When W(CO)6/Si(111):CH3, with each top-layer Si bonded to a single CH3 (intact molecule, surface coverage 0.87 nm^-2) is calculated with r2SCAN+rVV10, the shortest nonbonded distance from adsorbate O to surface H is 2.71 Å.